La2AuS4 (P21/c, monoclinic) by r²SCAN → mean Bader charge (La) 1.92 e, mean Bader charge (Au) 0.02 e, mean Bader charge (S) -0.96 e
Cm2CF2 (P-3m1, trigonal) by r²SCAN → largest spin moment within a sphere 6.50 μB
C9H14Cl2OTi (P21) by r2SCAN+rVV10 → electrons per atom (filled shells, Ti 3d) 2.3, band centre from the valence band top (filled shells, Ti 3d) -1.56 eV, electrons per atom (filled shells, H 1s) 0.7, band centre from the valence band top (filled shells, H 1s) -5.47 eV, electrons per atom (filled shells, C 2p) 3.0, band centre from the valence band top (filled shells, C 2p) -4.24 eV
Tl2AgCo3F12 (R-3m, rhombohedral) by r2SCAN+U → hole mass (in the ab plane) 25 m_e, hole mass (along c) 8.1 m_e
TiV4Al (Cmmm, orthorhombic) by r²SCAN → net moment 0.00 μB/atom
Zr2BBr2 (R-3m, rhombohedral) by r2SCAN+rVV10 → reflectance (450 nm) 20 %, reflectance (550 nm) 22 %, reflectance (633 nm) 34 %, reflectance (650 nm) 36 %
CoCrGeO6 (P42nm, tetragonal) by r2SCAN+U → plasma frequency 0.52 eV, rms Fermi velocity 1.22 ×10⁵ m/s, resistivity times mean free path 234 ×10⁻¹⁶ Ω m², lowest plasma frequency 0.34 eV, highest plasma frequency 0.59 eV, resistivity times mean free path along best axis 182 ×10⁻¹⁶ Ω m²
Pa(SO4)2Br (P-3m1) by HSE06 → theoretical least direct gap 2.64 eV, theoretical band gap with spin-orbit coupling 2.34 eV, theoretical least direct gap with spin-orbit coupling 2.34 eV